| compound | system | theory | remark | initial-state O 1s binding-energy shift (relative to its element's mean in the defect-free film) [eV] | initial-state O 1s binding-energy shift (relative to the same atom without the defect) [eV] |
|---|---|---|---|---|---|
| a-InGaZnO4 obtained at a quenching rate of 270 K ps⁻¹ | O atom (bonded to 1 In, 1 Ga and 1 Zn; 3.57 Å from the defect) at an O vacancy holding one H (charge +1; as H on metal; the missing O was bonded to 2 In and 1 Zn; nearest metals Zn at 1.9 Å, In at 2.1 Å, In at 2.3 Å, Ga at 3.2 Å and Ga at 3.3 Å) | r2SCAN meta-GGA | not checked against measurements; a learned potential made the glass; without the cell's charged background, about 0.2 eV higher per unit of positive charge; with the core hole its sign may differ | -0.19 | 0.06 |